Simulation summary

1. hafnium disulfide (P6_3/mmc): r²SCAN+rVV10 electron effective mass 0.53 m_0
2. cesium hexafluorozirconate (P-3m1): r2SCAN electron effective mass 10.00 m_0